Calculated properties

With DFT (PBEsol), we obtain for BaBiCuS$_3$ [Cmcm, no. 63] a median optical excitation energy of 4.075 eV.
Calculations on a neutral vacant gallium site (site 3 of 5) in InGa$_5$AlP$_7$ [Imm2, no. 44] (28-atom host supercell, chemical potentials taken from the elemental phases) with DFT-LDA (remark: doubtful: it includes the strain energy of another functional's geometry) yield an E$_f$ of 4.37 eV.
With DFT (PBEsol), we obtain for MgZn$_3$W$_4$O$_{16}$ [C2, no. 5] a cell volume per atom of 11.0 A^3/atom.
With DFT (PBEsol), we obtain for Rb2GeClIBr2 [Immm] a formation energy from the elements of -1.36 eV atom⁻¹.